Simulation summary

r²SCAN run on HfZr2Zn3 (space group P4/mmm), (101) surface, 12.4 Å film finished: average distance from each atom to its closest neighbor = 2.822 Å, separation of the film's two opposite outermost atomic planes = 11.66 Å, smallest interatomic separation = 2.787 Å
PBEsol run on Sr6RhSb2, (10-10) film, ≈8-Å-thick layer with the outermost Sr substituted by Ca, indices in the ordered crystal's lattice basis finished: average distance from each atom to its closest neighbor = 3.133 Å, thickness excluding van der Waals radii = 5.665 Å, minimum distance d_min from a substitution site to any atom in the rest of the slab = 3.051 Å
r²SCAN run on MgHfIr2 (space group Fm-3m, #225), (110) face, film 11.2 angstroms in thickness finished: average distance from each atom to its closest neighbor = 2.686 Å, separation of the film's two opposite outermost atomic planes = 9.633 Å, smallest interatomic separation = 2.614 Å
HSE06 run on Cs3BAs2 (space group C2/c), (110) surface, 20.2 Å film finished: average distance from each atom to its closest neighbor = 2.678 Å, separation of the film's two opposite outermost atomic planes = 18.69 Å, smallest interatomic separation = 1.866 Å